Computed values

low-density amorphous structure of InGaZnO4 at 5.24 grams per cubic centimetre, O atom (bonded to 2 In and 2 Zn; to 2 In and 1 Zn without the defect; 3.39 Å from the defect) at interstitial H (charge -1; as a hydroxyl; nearest metals In at 2.6 Å, In at 2.6 Å, Ga at 2.7 Å, Ga at 2.8 Å and In at 2.8 Å) by r²SCAN (remark: such values missed their lab check; a learned potential made the glass; metals trap two of the electrons, and in HSE06 such forms are almost never as stable as charge +1) -> NQCC C_Q for ¹⁷O 4.57 MHz, ηQ 0.48